crystal; functional; result
TlBiTe2(01-12)/rhombohedral Al2O3(0001), lattice match 2; r2SCAN+rVV10; "work of separation W_sep 0.771 J m⁻²; minimum atom–atom distance between film and substrate 2.59 Å; interface dipole Δ 1.50 eV"
bilayer AsI3; r2SCAN+rVV10; "ideal work of separation 0.207 J m⁻²; interlayer shear stiffness 11.7 GPa/nm; interlayer distance between facing atomic planes 3.40 Å"
Ag(111)/YAg(111); r2SCAN+rVV10; "work of separation W_sep 2.07 J m⁻²; minimum atom–atom distance between film and substrate 2.76 Å; work function of the film minus that of the substrate 1.05 eV"
LiB3O5(100)/BaSnO3(110); r2SCAN+rVV10; "work of separation W_sep 1.57 J m⁻²; minimum atom–atom distance between film and substrate 1.38 Å; interface dipole Δ 1.28 eV"
ZnSiAs2(100)/ZnP2(001); r2SCAN+rVV10; "work of separation W_sep 0.606 J m⁻²; minimum atom–atom distance between film and substrate 2.28 Å; interface dipole Δ 0.629 eV"
CaGe2O5(010)/SrTiO3(100); r2SCAN+rVV10; "work of separation W_sep 1.38 J m⁻²; minimum atom–atom distance between film and substrate 1.76 Å; interface dipole Δ 0.586 eV"
Na(111)/YPt3(111); r2SCAN+rVV10; "work of separation W_sep 1.77 J m⁻²; minimum atom–atom distance between film and substrate 2.86 Å; work function of the film minus that of the substrate -1.77 eV"
I-42m Zr3GeO8(001) on R-3m Bi2Te2S(0001); r2SCAN+rVV10; "work of separation W_sep 0.323 J m⁻²; minimum atom–atom distance between film and substrate 3.23 Å"
MnPt(001)/Cu(100); r2SCAN+rVV10; "work of separation W_sep 3.51 J m⁻²; minimum atom–atom distance between film and substrate 2.44 Å; work function of the film minus that of the substrate 0.579 eV"
MoP(10-11)/Au(111), lattice match 4; r2SCAN+rVV10; "work of separation W_sep 2.56 J m⁻²; minimum atom–atom distance between film and substrate 2.49 Å; work function of the film minus that of the substrate -0.937 eV"
P41212 SiO2(101) on P-3m1 Ba5Nb4O15(0001); r2SCAN+rVV10; "work of separation W_sep 0.390 J m⁻²; minimum atom–atom distance between film and substrate 2.51 Å; interface dipole Δ 2.00 eV"
Fm-3m Cs2TeBr6(100) on I-4 Cu2ZnSnS4(100), fit 2; r2SCAN+rVV10; work of separation W_sep 0.124 J m⁻²